Simulation summary

compound & case & functional & remark & result \\
\hline
anatase TiO2 with 1 Zn for Ti and 2 Ta for Ti in 8 formula units & lowest arrangement found, stress-free, space group Cm, the ideal anatase cell's axes a ≤ b, single domain at 0 K and fixed strain & r2SCAN+rVV10 with PBEsol's Born charges and ε∞ & this method missed its lab check & mean static permittivity 53.6; static permittivity along a 74.5; static permittivity along b 64.2; static permittivity along c 22.0 \\
O-deficient, Sr-doped monoclinic ZrO2 (P21/c), 3.12% of cation sites holding Sr and 1.56% of O sites empty for charge neutrality & epitaxially strained to the (001) plane of the polar phase at +2% biaxial strain, in its own lowest-energy orientation, single Zr31SrO63 SQS & r2SCAN+rVV10 & not checked against measurements & mean static permittivity (at fixed strain) 19.7; static permittivity normal to the film (at fixed strain, with its long axis in the film's plane and its twofold axis in the film's plane) 22.1; mean optical permittivity 4.80; lowest principal static permittivity (at fixed strain) 16.7; middle principal static permittivity (at fixed strain) 20.3; highest principal static permittivity (at fixed strain) 22.2 \\
polar o-Hf0.5Zr0.5O2 with 6.25% of the cations replaced by Ge & (001) growth plane, +1% biaxial strain, disorder represented by a single quasi-random Hf15Zr15Ge2O64 supercell & LDA & not checked against measurements & mean static permittivity (at fixed strain) 24.9; static permittivity normal to the film (at fixed strain) 26.3; mean optical permittivity 5.28; static permittivity along the long axis a (at fixed strain) 20.1; static permittivity along b (at fixed strain) 28.2; static permittivity along the polar axis c (at fixed strain) 26.3 \\
Al-doped rutile TiO2 with 2 Al replacing Ti and 1 O vacancy per 16 formula units & lowest arrangement found, (110) film strained 50% of the way to the lattice of IrO2, space group Cm, the ideal rutile cell's axes a ≤ b, single domain at 0 K and fixed strain & r2SCAN+rVV10 with PBEsol's Born charges and ε∞ & this method missed its lab check; the rutile cell can't hold a distortion that may lower it; for one orientation of the dopants; the cell is polar, so this may be a frozen ferroelectric's response; undoped rutile TiO2 comes out much too soft & mean static permittivity 79.1; static permittivity normal to the film 71.2; static permittivity along a 72.3; static permittivity along b 72.3; static permittivity along c 92.7 \\